Computed values

LDA gives t-phase HfO$_{2}$ (space group P42/nmc) with 9.38 cation% Si (stress-free, one quasi-random Hf29Si3O64 cell) (remark: the same calculation in r2SCAN+rVV10 missed its lab check; the polar phase is strongly distorted; the tetragonal cell is distorted, and is tetragonal only on average) a total energy difference with respect to the polar Pca2_1 polymorph of -38.3 meV per formula unit.
ωB97X-D3(BJ) gives gaseous HfCl2Br⁻ (singlet, anion of: bromodichlorohafnium) a Hf partial atomic charge (Hirshfeld) of -0.04 e, a Hirshfeld (stockholder) charge of each Cl atom of -0.32 e and a Br partial atomic charge (Hirshfeld) of -0.33 e.
DD-r²SCAN predicts that Bi on Si's site in beta-Si3N4 [P63/m] (net spin 0 μB at charge -1 and 1 μB at charge -2) (remark: it has rearranged away from the named sites; such values missed their lab check) has a vertical emission energy for radiative electron capture at charge state -1 of 0.47 eV, a vertical photoionization energy for electron emission from charge state -2 of 2.63 eV, an E$_{em}$ for hole capture at q = -2 (vertical, if radiative) of 4.32 eV and a vertical hole photoionization energy of the defect in charge state -1 of 6.48 eV.
HSE06+rVV10 on r²SCAN+rVV10 geometries predicts that one W atom on a free-standing trigonal-prismatic (1H) MoSe$_{2}$ monolayer missing one Se atom from its upper face (remark: the same calculation in r2SCAN+rVV10 missed its lab check; a lower state that displaces an atom of the sheet isn't counted) has a maximum binding energy over all sites, relative to the free atom (positive = bound) of 5.38 eV and a relative energy of the deepest site (zero: adatom on pristine sheet) of -3.81 eV.
LDA predicts that w-Ga$_{0.75}$Sc$_{0.25}$N:Y with Y at 4.17% of cation sites (stress-free, one quasi-random Ga34Sc12Y2N48 cell) (remark: not checked against measurements) has an ε$_{⊥}$^S (static, E ⊥ c) of 10.96 and an ε$_{33}$^S (static) of 13.51.
ωB97M-V/SMD//B3LYP-D4 with no outer waters predicts that aqueous-phase [Ga(C$_{10}$H$_{12}$N$_{2}$O$_{8}$)]− (distorted octahedral, singlet, ligand bound by 2 amine N and 4 carboxyl O; ligand, in any protonation state: ethylenediaminetetraacetate) has a lowest Wiberg bond index (WBI) among the Ga–carboxyl O bonds of 0.43, a largest Wiberg index of the Ga–O bonds to carboxyl donor atoms of 0.47 and a Ga–N(amine) Wiberg bond index of 0.32.
PBEsol gives a Cu self-adatom on Cu(111) with 25 at.% Ni in the outermost layer (remark: not checked against measurements; the added element's arrangement is assumed) an adatom migration barrier for hopping in the most favourable direction of 0.195 eV.
LDA gives polar orthorhombic (Pca21) Hf$_{0.5}$Zr$_{0.5}$O$_{2}$ with Sc on 6.25% of the cation sites and F on 3.12% of the anion sites (stress-free, one quasi-random Hf15Zr15Sc2O62F2 cell, single domain, axis 1 the long one and 3 along the polarization as counted from fluorite) (remark: not checked against measurements) a piezoelectric strain constant d$_{33}$ of -2.7 pm/V, a piezoelectric strain constant d$_{31}$ of -1.1 pm/V, a piezoelectric strain constant d$_{32}$ of -2.3 pm/V, a piezoelectric strain constant d$_{15}$ of -1.9 pm/V, a piezoelectric strain constant d$_{24}$ of 7.6 pm/V and an effective thin-film piezoelectric constant d33,f, clamped in plane, along c of -3.85 pm/V.
PBEsol on r²SCAN+rVV10 geometries gives (Dy, F) co-doped anatase TiO$_{2}$ (1 Dy_Ti + 1 F_O in 8 f.u.) (lowest arrangement found, stress-free, space group Cm, the ideal anatase cell's axes a ≤ b) (remark: not checked against measurements; the anatase cell is probably only metastable) an average oxygen Born charge along a of -2.83 e, an avg. O Born effective charge (BEC, bb component) of -3.24 e, a mean oxygen Born dynamical charge along c of -2.81 e, an average fluorine Born charge along a of -3.54 e, an avg. F Born effective charge (BEC, bb component) of -0.88 e and a mean fluorine Born dynamical charge along c of -0.89 e.
r²SCAN on HSE06 geometries predicts that a vacancy of O in HfO2 [Pca21] (charge +1, spin 1/2, on the O site with 3 Hf at a mean 2.10 Å, about C1 symmetry, nucleus: O with 3 Hf at 2.05 to 2.14 Å, 3.24 Å from the atom with the most spin, mean of 2 alike) (remark: the electron may be partly the host's own) has a ¹⁷O nuclear quadrupole coupling e²Qq/h of 1.09 MHz and a net unpaired spin inside the atomic Voronoi polyhedron of 0.048 electrons.
r²SCAN+rVV10 predicts that the reaction Si-H + HF → Si-F + H2 of one molecule with one Si-H bond in hydrogenated amorphous silicon carbonitride (SiCN:H) with 39% H (modelled as Si36N22C28H54) (at one 1.5 Å bond picked as typical, with the attacked Si bonded to 1 H, 1 N and 2 C, and the leaving H to 1 Si) (remark: barely checked against measurements; the glass is a bond-switching model; probably about 0.2 eV too low, to judge by coupled cluster on molecules) has a TS energy (relative to the isolated molecule and bare glass) of 1.04 eV and an energy barrier relative to the most stable pre-reaction complex at the bond of 1.44 eV.
RPBE gives a single Ru adatom on W(110) with Mg in a quarter of its top layer (remark: not checked against measurements; the added element's arrangement is assumed) an adatom migration barrier for hopping in the most favourable direction of 1.956 eV and an activation barrier for atomic exchange between the adatom and the surface layer of 1.938 eV.
LC-ωPBE-D3(BJ)/SMD//B3LYP-D4 gives the aqueous reaction H3PO4 + H6O5Si3 (SMILES O[Si]1(O)O[SiH2]O[SiH2]O1) → Si(OH)2(OP(O)(OH)2)(OSiH2OSiH2OH) (undissociated molecules at 1 mol/L in pure water, no explicit solvent) (remark: checked against only a few measurements) a ΔG of reaction (25 °C) of 11.2 kJ/mol.
transition-state theory on HSE06-D3(BJ)//r²SCAN+rVV10 predicts that the reaction Ru(tmm)(CO)3 → Ru(tmm)(CO)2* + CO (Ru(tmm)(CO)3 = tricarbonyl(trimethylenemethane)ruthenium) at a full inhibitor layer of bis(dimethylamino)dimethylsilane (bound by SiMe2(NMe2)2 + H* → SiC4H12N* + C2H7N; 2.3 per nm²) on hydroxylated monoclinic ZrO$_{2}$ ($\bar{1}$11) surface with a bridging OH density of 4.5 nm⁻² (1.33 nm² cell, gas at 10 Pa) (remark: not checked against measurements; from a constrained structure, not a true saddle; the reference layer relaxed to a lower form; with estimated vibrations) has a log10 of the rate constant from the adsorbed state in s⁻¹ at 250 °C of -45.4.
r2SCAN predicts that N solute atom at the Σ3 (112) symmetric tilt grain boundary about [1$\bar{1}$0] in fcc Rh (one solute atom per 0.71 nm²) (remark: not checked against measurements) has a ΔE$_{FS}$, interstitial solute from bulk Rh to the cleaved surface, solute not relocated after cleavage (negative if bound) of -1.80 eV.
transition-state theory on r²SCAN+rVV10 gives the reaction MoOF4 → MoOF4* (between the inhibitors) at a full inhibitor layer of butanethiol (bound by BuSH → C4H9S* + ½ H2; 5.6 per nm²), less one molecule per cell, on clean (100) surface of TiN (1.78 nm² cell, gas at 10 Pa) (remark: not checked against measurements; from a constrained structure, not a true saddle; other bonds change too; the adsorbed precursor is ionized, so this holds only at about one per cell; the product can fall back, so it assumes a further step that takes 1 s; the reference layer relaxed to a lower form; the top may be a constrained point on the way into the layer; with estimated vibrations) a log10 of the net turnover frequency in s⁻¹ at 250 °C, neglecting competing reactions of 3.3, a log10 of the net turnover frequency in s⁻¹ at 400 °C, neglecting competing reactions of 1.4 and a log10 of the net turnover frequency in s⁻¹ at 550 °C, neglecting competing reactions of -1.4.
rev-vdW-DF2 predicts that the CH$_{3}$NC(CH$_{2}$)O + O → CH$_{3}$NC(CH)O + OH reaction with all species adsorbed on Ru(10$\bar{1}$1) (remark: not checked against measurements) has a ΔE$_{r}$ (each adsorbed species calculated separately) of 0.46 eV.
PBEsol on rescaled r²SCAN geometries gives C in an interstitial position (C$_{i}$) in V (vanadium metal) [Im$\bar{3}$m, No. 229] (under 1 bar each of CH4 and H2, if no compound forms) (remark: the same calculation in r2SCAN missed its lab check on heats of solution; run without spin, though r2SCAN would give the crystal moments; beyond the dilute limit, so only a formal value) a log10 of the equilibrium concentration of dissolved C in atoms per host atom at 100 °C of 7.3, a log10 of the equilibrium concentration of dissolved C in atoms per host atom at 400 °C of 6.5 and a log10 of the equilibrium concentration of dissolved C in atoms per host atom at 800 °C of 6.4.
binary-encounter-Bethe (BEB) theory on Hartree-Fock orbitals with an ωB97M-V threshold gives gaseous Pt(MeCp)Me3 (name: trimethyl(methylcyclopentadienyl)platinum) (remark: not checked against measurements; Hartree-Fock's electronic state may differ from DFT's) an electron-impact TICS at 50 eV of 26.7 Å², an electron-impact TICS at 70 eV of 28.3 Å², an electron-impact TICS at 100 eV of 27.6 Å², an electron-impact TICS at 200 eV of 22.0 Å², an electron-impact TICS at 500 eV of 12.9 Å² and an electron-impact TICS at 1000 eV of 7.84 Å².
r²SCAN+rVV10 on rescaled r²SCAN geometries gives the bound N–vacancy pair, with the vacancy on the Ir site, in AlIr [Pm$\bar{3}$m, No. 221] (N next to 4 Al and 1 Ir, including the vacancy's formation, N taken from NH3 with release of H2, removed Ir referred to the pure element) (remark: not checked against measurements; the real crystal is probably full of vacancies, unlike this ideal one) an energy of solution ΔE$_{sol}$ (ZPE not included) of 2.44 eV and an impurity solution energy after r2SCAN zero-point correction of 2.03 eV.
scalar-relativistic r²SCAN gives an isolated O⁰–Pt⁰ atom pair (lowest electronic state found, classical scattering by the repulsive part of the potential, by centre-of-mass energy) (remark: not checked against measurements) a MTCS at 100 eV of 2.85 Å², a MTCS at 300 eV of 1.79 Å², a MTCS at 1000 eV of 0.955 Å² and a MTCS at 3000 eV of 0.466 Å².
r2SCAN gives Ag at the Σ7 [$\bar{1}$11] symmetric tilt boundary with a (321) boundary plane in bcc Mo (substituting on the most open Mo site, one solute atom per 0.93 nm²) (remark: this method missed its lab check) an E$_{seg}$ vs. substitutional solute in bulk Mo (E$_{seg}$ < 0: segregation favored) of -0.82 eV.
r2SCAN predicts that an In atom (bonded to 6 O at 2.06 to 2.37 Å) in amorphous InGaZnO4 of low density (5.53 g/cm³) (defect-free, quenched sample 3) (remark: such values missed their lab check, which had only other elements; a learned potential made the glass) has a C_Q (e²qQ/h) of ¹¹⁵In of 142 MHz and an EFG asymmetry parameter η of 0.85.
LAK on r²SCAN geometries predicts that an O atom (bonded to 3 In and 1 Ga at 1.91 to 2.21 Å) in In-Ga-Zn oxide (amorphous, 4:1:1 metal atomic ratio) (defect-free, quenched sample 1) (remark: such values missed their lab check; a learned potential made the glass) has a ¹⁷O quadrupole coupling constant (C_Q) of 1.59 MHz.